Formula  Space group  System  Theory  Remark  Result
monoclinic hafnium oxide  -  W–La complex (W<sub>Hf</sub>–La<sub>Hf</sub>), charge 0, spin 1/2, about C1 symmetry, nucleus: Hf with 7 O at 2.04 to 2.39 Å, 3.47 Å from the atom with the most spin  HSE  -  net spin within the atom's Voronoi cell 0.006 electrons; d-projected spin magnetization within the atom's PAW sphere 0.005 electrons
NiSi  Pnma  MnP-type structure, axes b < a < c, in uniaxial strain normal to (010), lateral lattice held  r²SCAN  past the first instability in r2SCAN  in-plane normal stress σ_[100] at σ<sub>max</sub> (+ for tension) 22.5 GPa; tension-positive in-plane direct stress at right angles to [100] at the highest stress reached 12.8 GPa; minimum Si–Si distance at maximum stress among atoms that are neighbors in the unstrained crystal 3.44 Å; maximum Si-Si distance at maximum stress among pairs that are neighbors at zero strain 3.44 Å; minimum Ni–Ni distance at maximum stress among atoms that are neighbors in the unstrained crystal 2.56 Å; maximum Ni-Ni distance at maximum stress among pairs that are neighbors at zero strain 3.47 Å
BN  F-43m  C on N's site next to Mg on B's site, charge -1, spin 1/2, about C3v symmetry, nucleus: N with 3 B at 1.50 Å and 1 Mg at 1.83 Å, 3.04 Å from the atom with the most spin, mean of 3 alike  HSE  -  integrated p spin density inside the atomic PAW sphere 0.009 electrons
a-In-Zn-O (cation ratio In:Zn = 1:5)  -  O atom (bonded to 4 Zn at 1.95 to 2.01 Å), quenched, defect-free, sample ID 4  r²SCAN  such values missed their lab check; a learned potential made the glass  nuclear quadrupole coupling constant C_Q of ¹⁷O -1.23 MHz; quadrupolar asymmetry 0.29
hexagonal 2H-MoSe<sub>2</sub> (P63/mmc) with Se sites 1% occupied by Sb (3.2×10²⁰ dopants/cm³)  -  neutral dopants periodically arranged in the layered bulk, cell fixed to the undoped r2SCAN+rVV10 one, spin-orbit interaction omitted  r2SCAN on r2SCAN+rVV10 geometries  not checked against measurements  Fermi velocity relative to that of the undoped band, corrected for supercell zone folding 0.91; unfolded spectral weight at the Fermi level 85 %; projection of the band onto Sb atoms at the Fermi surface 4.2 %; band weight on replaced host atom (undoped, at FS) 0.3 %
a Si vacancy with added H near the interface of SiO2 on Si0.75Ge0.25(001) strained to Si  -  3.5 Å into the Si0.75Ge0.25 from interface 1  TASK  one site in one model; a nearby site is lower; the defect moves or rebonds away from this site; the same calculation in HSE06 missed its lab check  0/-1 CTL relative to the Si<sub>0.75</sub>Ge<sub>0.25</sub> VBM 0.15 eV
α-cristobalite SiO<sub>2</sub>(101) slab bearing 4.9 single silanols (≡Si-OH) per square nanometer of surface  -  band of the skeletal bend at C bonded to Mo and O (mixed with the skeletal bend at Mo bonded to five C and O; torsion of OH bonded to Si; the 4th highest in wavenumber of 4 such; one mode per cell) at the reacting site after the step Mo(CO)6 → Mo(CO)5* + CO, 1.6 nm² surface cell  r2SCAN+rVV10  such values missed their lab check in r2SCAN+rVV10; the product may have lower forms; less sure, as it couples to atoms that were held  wave number (harmonic) 332 cm^-1; harmonic band position after H → D exchange 335 cm^-1
the reaction Ti(N(CH3)2)2Cl2* → Ti(CH3NCH2)(N(CH3)2)Cl2* + H* on Si-terminated C49-TiSi2(021) (axes a < c < b)  -  -  harmonic transition-state theory on r2SCAN+rVV10//rev-vdW-DF2  the same calculation in rev-vdW-DF2 missed its lab check on barriers; the barrier may be too low, as DFT didn't follow the whole path  log10(k<sub>1</sub>/s⁻¹), forward step, T = 200 °C 5.9; log10(k<sub>1</sub>/s⁻¹), forward step, T = 300 °C 7.1; log10(k<sub>1</sub>/s⁻¹), forward step, T = 400 °C 7.9; log10 of the reverse rate constant in s⁻¹ at 300 °C, per site at unit coverages 3.6; log10 of the reactive sticking probability at 300 °C 0.0
hydroxylated wurtzite ZnO(0001), with 5.6 bridging OH per nm²  -  surface O atom (bonded to H and 2 Zn; 0.2 Å above the adsorbate-free surface's top heavy atom) beside intact adsorbed SiMe2(NMe2)2, coverage 0.92 per nm²  HSE06 ΔSCF on r2SCAN+rVV10 geometries  its lab check passed, but had no case like this; the slab has an unscreened polarization field; the slab's own field lowers the top's lines by roughly 0.2 eV against the substrate's; a bond of the surface opens  O 1s binding energy (referenced to the vacuum level of the adsorbate-free surface, calibrated to one measured line) 533.77 eV; oxygen 1s core-electron binding energy shift (ΔCEBE) from the same level in the substrate 0.65 eV
amorphous oxide with a metal composition of In:Ga:Zn = 5:1:6  -  In atom (with a share of the trapped electrons; neighbours O at 2.25, 2.26, 2.34, 2.34 and 2.43 Å; nearest metal Zn at 2.97 Å; 2.41 Å from the defect) at interstitial H (charge -1; as a hydroxyl; nearest metals Zn at 2.4 Å, In at 2.4 Å, Zn at 2.4 Å, In at 2.5 Å and Zn at 2.9 Å)  HSE06 ΔSCF on r2SCAN geometries  not checked against measurements; a learned potential made the glass; the structure isn't a minimum in HSE06; it may ionize in a larger cell; metals trap two of the electrons, and in HSE06 such forms are almost never as stable as charge +1; without the cell's charged background, about 0.2 eV higher per unit of positive charge  In 3d core-level shift (CLS) from the mean In binding energy in the pristine film -0.94 eV
InF<sub>3</sub>(01-12)  -  reaction In(CF3COO)* + F* + CF3COOH(g) → In(CF3COO)2* + HF(g) at a top In atom (originally bonded to 6 F), 1.17 nm² supercell  RPBE//r2SCAN+rVV10  not checked against measurements; a state may be metastable  reaction energy of ligand uptake 0.87 eV
diffusion of the Si self-interstitial along the coincidence interface of B20 CoSi(001) with Ti(0001)  -  heterointerface cell of 6:15 surface cells at 0°, Ti lattice strained to fit by 3.4% and -0.5%  r²SCAN  this method missed its lab check; an idealized interface; metastable, as the host can rebuild around the defect; the host has moments that may be an artifact; not relaxed in its magnetic state; may depend on the cell's width; the defect's lowest form includes an antisite, and might come apart; r2SCAN probably overstates its magnetism; the interface was relaxed in a higher electronic state  minimum migration barrier over directions, relative to the bulk value 1.88 eV; migration barrier in the easiest direction minus the bulk's, plus the segregation energy -4.04 eV
AlN(10-10) with all Al on-top sites singly occupied by NH<sub>2</sub> and all N on-top sites by H  -  band of the Al-N stretch of NH bonded to Al and Hf (mixed with the bend of NH bonded to Al and Hf; twist of NH2 bonded to Al and Hf; one mode per cell) at the reacting site before the step N-H* + N-Hf(NH2)3* → (N)2Hf(NH2)2* + NH3 (earlier: HfCl4 binds at N-H and loses Cl as HCl, then NH3 replaces the grafted group's Cl with NH2, releasing HCl (three times)), 0.9 nm² surface cell  GGA-PBEsol  not checked against measurements; another conformer than in r2SCAN+rVV10; rough, from few k-points  total in-plane IR intensity per cell (both components added) 1.6 km/mol
bare Co(0001)  -  surface Co atom (bonded to 9 Co, and to Cl of the adsorbate; 0.1 Å above the adsorbate-free surface's top heavy atom; one of 10 alike) beside reacted GeCl4 (split into Ge (on Co) and 4 × Cl (on Co)), coverage 1.19 per nm²  r2SCAN ΔSCF on r2SCAN+rVV10 geometries  its lab check passed, but had no case like this; other products may be lower; about the mean of a spin-split line  cobalt 2p3/2 core-electron binding energy shift (ΔCEBE) from the same level in the substrate -0.13 eV; initial-state contribution to the Co 2p3/2 core-level shift relative to the substrate peak -0.13 eV; Co 2p3/2 core-level shift from the substrate line (final-state part only) 0.00 eV
bond cleavage in SiCl<sub>2</sub>CH<sub>3</sub>* yielding CH<sub>3</sub>* and SiCl<sub>2</sub>* on the Sc/Si-terminated (010) facet of ScSi (axes chosen so that c < a < b)  -  -  r2SCAN+rVV10//rev-vdW-DF2  the same calculation in rev-vdW-DF2 missed its lab check; only an estimate, as no saddle converged  activation barrier relative to the adsorbed reactant 0.73 eV
a free-standing (111) film of 5 cation layers cut from polar orthorhombic (Pca21) Hf0.5Zr0.5O2  -  polar axis c, Hf and Zr in alternate planes, with 1 × (O replaced by N on the positive face and H⁺ added on the negative face) per 45 Å² cell  r2SCAN+rVV10  not checked against measurements  reaction energy per pair of surface charges added to the bare film, consuming NH<sub>3</sub> and releasing H<sub>2</sub>O (negative = favorable) 0.586 eV
the reaction IrCl(CO)3* → Ir(CO)3* + Cl* on Ir(111) precovered with 5.8 NH per nm²  -  1.03 nm² cell  r2SCAN+rVV10//rev-vdW-DF2  the same calculation in rev-vdW-DF2 missed its lab check on clean surfaces' barriers; the saddle has no imaginary mode on a rigid slab  E<sub>TS</sub> − E(gas-phase reactant) -3.00 eV; E<sub>TS</sub>(covered) − E<sub>TS</sub>(clean), both relative to the gas phase 0.76 eV
wurtzite GaN  P63mc  P on N's site next to P on N's site, charge +1, spin 1/2, about Cs symmetry, nucleus: Ga with 3 N at 1.92 to 1.93 Å and 1 P at 2.24 Å, 2.24 Å from the atom with the most spin, mean of 2 alike  PBEsol on HSE06 geometries  this charge is never the stable one  ⁶⁹Ga quadrupolar coupling constant C<sub>Q</sub> 13.1 MHz; net spin within the atom's Voronoi cell 0.001 electrons
amorphous oxide with a metal composition of In:Ga:Zn = 10:1:1  -  O atom (neighbours Zn at 2.05 Å (which has 4 O), In at 2.07 Å (5 O), In at 2.22 Å (6 O), In at 2.40 Å (6 O)), undefected host, quenched structure no. 6, broadening width 1 eV, energies corrected to reproduce the experimental peak in ZnO  LAK with a full core hole on r2SCAN geometries  not checked against measurements; a learned potential made the glass  σ<sub>peak</sub> (O K-edge absorption, 1st of 2 peaks) 1.05 Mb; σ<sub>abs</sub> at O K-edge peak 2 of 2 0.61 Mb
platinum dialuminide (PtAl<sub>2</sub>)  Fm-3m, no. 225  fluorite phase, relaxed tensile test along [111], constant confining pressure of 4 GPa, σ and ε referenced to the hydrostatically compressed crystal  r²SCAN  -  ΔH at tensile strain ε = 1% 0.7 meV atom⁻¹; ΔH at tensile strain ε = 2.5% 4.3 meV atom⁻¹; ΔH at tensile strain ε = 5% 16.3 meV atom⁻¹; ΔH at tensile strain ε = 7.5% 35.6 meV atom⁻¹; ΔH at tensile strain ε = 10% 60.4 meV atom⁻¹; ΔH at tensile strain ε = 12.5% 89.3 meV atom⁻¹
amorphous In-Ga oxide (In:Ga = 1:2)  -  O atom (bonded to 1 In and 2 Ga at 1.89 to 2.09 Å), defect-free, quenched sample 5  r²SCAN  such values missed their lab check; a learned potential made the glass  nuclear quadrupole coupling constant C_Q of ¹⁷O 4.53 MHz; quadrupolar asymmetry 0.41
SiH<sub>2</sub>I<sub>2</sub>(ads) → SiHI<sub>2</sub>(ads) + H(ads) on Si-terminated TaSi<sub>2</sub>(10-12), CH<sub>3</sub>O-precovered at 7.9 nm⁻²  -  supercell area of 1.53 nm²  RPBE//rev-vdW-DF2  not checked against measurements; the surface itself rearranges; the layer rearranges into a lower form than its reference; an adsorbed state may be short-lived; it may split as it lands; the layer has a lower arrangement that the search missed; the search may have missed a lower arrangement of the layer; may include a further rebuilding of the surface  reaction energy E<sub>rxn</sub>, non-interacting separate adsorbates 1.37 eV
polar orthorhombic (Pca21) ZrO2 with Ce on 12.5% of the cation sites  -  (001) film at -2% biaxial strain, one quasi-random Zr28Ce4O64 cell, lowest unconstrained path found for polarization reversal in 32 formula units  r2SCAN+rVV10  not checked against measurements  barrier height for polarization switching 19.4 meV per formula unit
(0001) surface of α-Al<sub>2</sub>O<sub>3</sub>, hydroxylated with 15.3 bridging OH per nm²  -  reaction O-H* + TaF5 → O-TaF4* + HF (first ligand exchange), cell area 1.37 nm²  HSE06-D3(BJ)//r2SCAN+rVV10  -  calculated gap between the highest occupied and lowest unoccupied levels of the unreacted thin slab (surface states included) 5.65 eV; highest occupied level of the slab relative to the vacuum level before the reaction -6.33 eV; position of the initial slab's lowest empty electronic state relative to E<sub>vac</sub> -0.68 eV; calculated thin-slab band gap with surface states for the activated complex 5.77 eV; calculated thin-slab band gap including surface states after the reaction and removal of any gaseous product 6.23 eV; slab HOMO energy vs. vacuum after reaction (any gas-phase product removed) -7.68 eV